Q: What does DFT (LDA) give for a neutral Sb vacancy (site 1 of 2) in In3NPSb in Cm (36-atom cell, from the pure elements) (remark: doubtful: it includes the strain energy of another functional's geometry)?
A: The formation energy is 1.0 eV.

Task: estimate the r2SCAN+SOC result for a neutral H interstitial in CdZn7SeTe7 in Pm (32-atom cell, from the pure elements) (remark: doubtful: it includes the strain energy of another functional's geometry).
Answer: formation energy 2.3 eV